Within r²SCAN+rVV10, the hexagonal Li-Ca-Rh-Pd compound Li3Ca3RhPd2 (11-20) surface in P-62m is found to have a surface energy σ of 0.85 J/m^2.
Within r2SCAN, the (100) surface of ScNi3Cu2 in Cmmm (no spin) is found to have a surface energy σ of 1.91 J/m^2.
Within r2SCAN, the (110) surface of Ni2ZnGe3 in C2221 (no spin) is found to have a surface energy σ of 1.21 J/m^2.
Within r2SCAN, the tetragonal MgSiB2 (112) surface in P4_2/mmc is found to have a surface energy σ of 1.14 J/m^2.
Within r2SCAN, the (20-21) surface plane of hexagonal tantalum tungsten carbide (TaWC2) in P6_3/mmc is found to have a surface energy σ of 2.27 J/m^2.
Within r2SCAN, the (100) surface plane of tetragonal iron chromium nitride (Fe3CrN4) in P-4m2 is found to have a surface energy σ of 1.68 J/m^2.
the orthorhombic Sc8ThGe2S8 (001) surface in Cmcm was studied in r2SCAN, where its surface energy σ equals 0.94 J/m^2.
Within r²SCAN+rVV10, the (001) surface plane of tetragonal cesium aluminum silicide (CsAlSi) in P4/nmm is found to have a surface energy σ of 0.14 J/m^2.
Within r2SCAN, the (11-20) surface of Ca3MoO6 in R-3 (remark: may be polar) is found to have a surface energy σ of 1.81 J/m^2.
Within PBEsol, the (100) surface plane of monoclinic strontium magnesium cadmium phosphide (SrMgCdP2) in P2_1/c is found to have a surface energy σ of 0.68 J/m^2.
the tetragonal Hf-Ti-Pd compound HfTiPd2 (101) surface in I4/mmm was studied in r2SCAN, where its surface energy σ equals 1.80 J/m^2.
the tetragonal CdIn2SiP4 (110) surface in I-42m was studied in r²SCAN+rVV10, where its surface energy σ equals 0.90 J/m^2.
Within r2SCAN, the (113) surface of BaCaPd4Si4 in P4/mmm (remark: perhaps lowered by a distortion) is found to have a surface energy σ of 0.94 J/m^2.
The (100) surface plane of orthorhombic copper magnesium nickel oxide (Cu4Mg4NiO9) in Imm2 was studied in r2SCAN, where its surface energy σ equals 1.92 J/m^2.
Within r2SCAN, the D03 Ta3W (331) surface is found to have a surface energy σ of 3.02 J/m^2.
the cubic SrLaAlTiO6 (110) surface in F-43m was studied in r2SCAN, where its surface energy σ equals 1.47 J/m^2.
The (061) surface plane of orthorhombic hafnium zirconium nitride (HfZr2N) in Cmc2_1 was studied in r2SCAN, where its surface energy σ equals 1.94 J/m^2.
The (011) surface of monoclinic WO2 in P21/c was studied in r²SCAN+U, where its surface energy σ equals 1.63 J/m^2.
The (110) surface plane of tetragonal tantalum tungsten germanide (Ta4WGe3) in I4/mcm was studied in r2SCAN, where its surface energy σ equals 2.07 J/m^2.
Within r2SCAN, the tetragonal KNaBa2B12Se2 (001) surface in I-4m2 (remark: may be polar) is found to have a surface energy σ of 0.57 J/m^2.
The (010) surface of BaGd7Sc7HfO16 in Cm was studied in r2SCAN, where its surface energy σ equals 1.31 J/m^2.
Within r2SCAN, the pyrochlore indium digermanate (211) surface is found to have a surface energy σ of 1.71 J/m^2.
Within r²SCAN+rVV10, the (001) surface of Zr2CuSi2PSe in P4/nmm is found to have a surface energy σ of 0.35 J/m^2.
Within r2SCAN, the rhombohedral aluminium trifluoride (10-14) surface is found to have a surface energy σ of 1.18 J/m^2.
The (010) surface plane of monoclinic lanthanum titanium nitride (La2TiN3) in C2/c was studied in r2SCAN, where its surface energy σ equals 0.91 J/m^2.
Within r2SCAN, the (20-1) surface plane of monoclinic calcium magnesium fluoride (CaMg2F6) in C2/m is found to have a surface energy σ of 0.60 J/m^2.
the rhombohedral Lu-Pt-Cu compound Lu6Pt7Cu (21-30) surface in R-3 was studied in r2SCAN, where its surface energy σ equals 1.41 J/m^2.
Within r2SCAN, the monoclinic Zr-Cu-Al compound Zr4CuAl7 (011) surface in P2/m is found to have a surface energy σ of 1.79 J/m^2.
Within r²SCAN+rVV10, the cubic OsTeS (100) surface in P2_13 is found to have a surface energy σ of 1.42 J/m^2.
Within r²SCAN+rVV10, the (12-2) surface of LiBaAl3N4 in P-1 is found to have a surface energy σ of 1.35 J/m^2.
Within PBEsol, the (110) surface plane of cubic titanium nickel platinum nitride (Ti7Ni3Pt6N3) in Pm-3m (non-spin-polarized) is found to have a surface energy σ of 2.52 J/m^2.
Within r²SCAN+rVV10, the orthorhombic Hf-Zr-Ag-Hg compound Hf2Zr4AgHg (011) surface in Pmmm is found to have a surface energy σ of 2.17 J/m^2.